Computed values

In2ThCl6 in P21/c by r2SCAN+rVV10 → calculated least direct gap 3.55 eV, calculated band gap with spin-orbit coupling 3.53 eV
La6RuIr2Pd in R3 by r²SCAN → calculated band gap 0.00 eV
Rh2Se3 in P-31c by r²SCAN → mean Bader charge (Rh) 0.34 e, mean Bader charge (Se) -0.23 e
Li4BaAg2 in P42/mnm by r²SCAN → volume 23.4 Å³/atom